compound & system & theory & remark & BE(Rh 3d5/2) relative to the Fermi edge with single-line experimental calibration [eV] & Rh 3d5/2 relative binding energy (substrate line set to zero) [eV] \\
\hline
uncovered (111) face of rhodium & surface Rh atom (bonded to 9 Rh, and to C of the adsorbate; 0.1 Å above the adsorbate-free surface's top heavy atom) beside reacted ZnEt2 (split into C2H5Zn (on Rh) and C2H5 (on Rh)), surface coverage 1.01 nm⁻² & RPBE ΔSCF on r2SCAN+rVV10 geometries & its lab check passed, but had no case like this; other products may be lower & 307.04 & -0.18 \\